SrSnS2 in P2_1/m was studied in r2SCAN, where its lowest optical phonon at the zone centre (negative if imaginary) equals 46.99 cm⁻¹.

FrBrCl in C2/m (under 2 GPa) was studied in PBEsol (remark: without LO-TO splitting), where its top optical phonon equals 256 cm⁻¹.

Within TM, TaPt2SSe5 in P3m1 (under biaxial strain of +1.6% in the (0001) plane, other dimensions fixed) is found to have a density of states within about 0.2 eV of the Fermi level of 0.269 states/eV per atom.

Within PBEsol, In2Ga3AsSb4 in Imm2 is found to have a bulk modulus of 50 GPa.